Computed values

[LDA] Ca2ZnAuN in P4/mmm: DOS within ~0.2 eV of EF = 0.518 states/eV per atom
[MACE-MPA-0 (machine-learned potential)] AlHfPd₂ in P4/mmm: modulus of rigidity (Hill average) = 41.35 GPa, aggregate Young's modulus Y (VRH) = 113.1 GPa, elastic tensor component C11 = 167.7 GPa, elastic tensor component C12 = 119.3 GPa, elastic tensor component C13 = 132.7 GPa, elastic tensor component C33 = 189.6 GPa
[r2SCAN+D3(BJ)] NbW₂S₄Te₂ in Cm, P = 3 GPa: minimum optical phonon frequency ω_min at the Γ point (imaginary modes negative) = 83.19 1/cm
[DD-RSH-CAM] K₃SH in Pm3̄m: calculated electronic band gap = 5.35 eV